Computed values

| formula | space group | case | method | remark | result | lab value |
|---|---|---|---|---|---|---|
| Cs₄CI₃ (0001) | No. 166 | - | r²SCAN | - | surface energy σ 0.1 J m⁻² | - |
| Li3CoFeS4 | P1 | - | r²SCAN | - | mean atomic volume 18 Å^3/atom | - |
| LaMn₃AlN₄ | No. 12 | - | r²SCAN | - | magnetic moment 0.0 Bohr magnetons per atom | - |
| ZnFe₂F₈ | No. 81 | - | r2SCAN+U | - | magnetic moment 0.0 Bohr magnetons per atom | - |
| SrFeSi2O6 | P-1 | - | r2SCAN+U | - | computed band-gap energy 2.9 eV | - |
| Os₂FeAl | No. 164 | - | r²SCAN | - | formation energy 0.0 eV per atom | - |
| Rh₂Si₂Se | No. 10 | - | r2SCAN+rVV10 | - | formation energy -0.7 eV per atom | - |
| Ga₂O₂(SeO₃) | No. 2 | - | r2SCAN+rVV10 | - | mean atomic volume 13 Å^3/atom | - |
| Zr₅C₄Sb | No. 194 | - | GGA-PBEsol | - | formation energy -0.9 eV per atom | - |
| TaTe₄ | No. 125 | - | r2SCAN+rVV10 | the magnetic order is undecided | largest atomic magnetic moment 0.16 μ_B; saturation magnetisation μ_0M_s 0.02 T; magnitude of the spin polarisation P at the Fermi energy 27 %; E(lowest non-FM order) − E(FM) 0.0 meV per magnetic atom | - |
| Y₅C | No. 166 | - | r²SCAN | - | mean atomic volume 28 Å^3/atom | - |
| Cs₆K₂AuTl₁₁ | No. 167 | - | r²SCAN | - | mean atomic volume 44 Å^3/atom | - |
| Ba₂As | No. 14 | - | r2SCAN+rVV10 | - | formation energy -1.1 eV per atom | - |
| ZrSnGe₂ | No. 63 | - | r²SCAN | - | formation energy -0.4 eV per atom | - |
| Fe₇RuO₁₂ | No. 1 | - | r2SCAN+U | - | largest atomic magnetic moment 3.89 μ_B; saturation magnetisation μ_0M_s 0.23 T; E(lowest non-FM order) − E(FM) -186 meV per magnetic atom | - |
| Cu₄WO₅ | No. 82 | - | r²SCAN | - | formation energy -1.1 eV per atom | - |
| GaReI₆ | No. 2 | - | r2SCAN+rVV10 | - | ρ 5.14 g/cc; decomposition energy ΔEd (compound minus competing phases) 20 meV per atom; cohesive energy per atom 2.76 eV per atom | - |
| Mo₉Ge | No. 2 | - | r²SCAN | - | ρ 10.04 g/cc; decomposition energy ΔEd (compound minus competing phases) 55 meV per atom; cohesive energy per atom 5.46 eV per atom; electronic density of states at the Fermi level N(EF) 0.49 per eV per atom | - |
| PdHf₂O₆ | No. 29 | - | r²SCAN | - | magnetic moment 0.0 Bohr magnetons per atom | - |
| Co₂Al₂S₅ | No. 26 | - | r2SCAN+rVV10 | - | formation energy -0.9 eV per atom | - |
| La₂YGaO₆ | No. 36 | - | r²SCAN | - | mean atomic volume 15 Å^3/atom | - |
| MnPt | P4/mmm | (112) surface | r²SCAN | - | surface energy σ 2.1 J m⁻² | - |
| alpha-quartz-type FePO4 | P3121 | transition: Néel | r2SCAN+U fit to orders | - | Curie–Weiss temperature ΘCW from exchange parameters fitted to magnetic orderings -79 K | Curie-Weiss temperature = -60 K (trigonal) |
| Sc3MgSi | Cmcm | - | r²SCAN | - | formation energy -0.3 eV per atom | - |